Computed values

crystal  symmetry  functional  result
ZrFe4Al8  I4/mmm  r2SCAN  magnetic moment at the Zr site -0.26 μB; magnetic moment at the Fe site 1.89 μB
C14H15NO4  No. 15  r2SCAN+rVV10  mean C Bader volume 10.1 Å^3; mean H Bader volume 5.0 Å^3; mean O Bader volume 17.1 Å^3; mean N Bader volume 16.1 Å^3